Computed values

* NaMnP [P4/nmm], (100) facet, 3.8 Å thick layer: DFT (PBE) surface energy 0.9 J/m2
* HfZrSi2 [Pmc21], (010) facet, 15.9 Å thick layer: SevenNet-0 (machine-learned potential) surface energy 2.1 J/m2